RhRuO4 in Cmmm by r2SCAN meta-GGA (remark: With all its spins parallel, the crystal lies 13 meV per spin above this order in r2SCAN, which is far less than in the model. So its spins don't follow the model, and none of these values can be relied on) → mean local plus induced spin moment per Ru atom 0.39 Bohr magnetons
monoclinic Sr3CuMnO6 in C2/c by r2SCAN+U → mean local plus induced spin moment per Cu atom 1 Bohr magnetons, mean local plus induced spin moment per Mn atom 3 Bohr magnetons
tetragonal HfZr2Co2 in P4/mbm by r2SCAN meta-GGA → mean local plus induced spin moment per Co atom 0.83 Bohr magnetons
cobaltomenite (CoSeO3·2H2O) by r2SCAN+U → mean local plus induced spin moment per Co atom 3 Bohr magnetons
monoclinic CsMnP4O12 in P2_1 by r2SCAN+U → mean local plus induced spin moment per Mn atom 4 Bohr magnetons
monoclinic KGd(BH4)4 in P2_1/c by r2SCAN meta-GGA → mean local plus induced spin moment per Gd atom 7 Bohr magnetons
Sr3Mn2ZrO9 in P-3m1 by r2SCAN meta-GGA → mean local plus induced spin moment per Mn atom 2.94 Bohr magnetons
Y2CrVO8 in F222 by r2SCAN+U → mean local plus induced spin moment per Cr atom 1 Bohr magnetons
orthorhombic LaYGa in Pnma by r2SCAN meta-GGA → mean local plus induced spin moment per La atom 0.65 Bohr magnetons, mean local plus induced spin moment per Y atom 0.33 Bohr magnetons
tetragonal Rb2WI2Cl4 in I4/mmm by r2SCAN+U+rVV10 → mean local plus induced spin moment per W atom 2 Bohr magnetons
monoclinic Ag2V2O7 in C2/m by r2SCAN meta-GGA (remark: With all its spins parallel, the crystal lies 29 meV per spin above this order in r2SCAN, which is far less than in the model. So its spins don't follow the model, and none of these values can be relied on) → mean local plus induced spin moment per Ag atom 0.59 Bohr magnetons
lambda-MnO2 by r2SCAN+U → mean local plus induced spin moment per Mn atom 3 Bohr magnetons
CuVTe2 in P21/m by r2SCAN meta-GGA → mean local plus induced spin moment per V atom 2.01 Bohr magnetons
trigonal MgRhF6 in P312 by r2SCAN meta-GGA → mean local plus induced spin moment per Rh atom 1 Bohr magnetons
triclinic C10H9CuN3O6PV in P-1 by r2SCAN+rVV10 → mean local plus induced spin moment per Cu atom 1 Bohr magnetons
trigonal BaCoV2O8 in P-3 by r2SCAN+U → mean local plus induced spin moment per Co atom 1 Bohr magnetons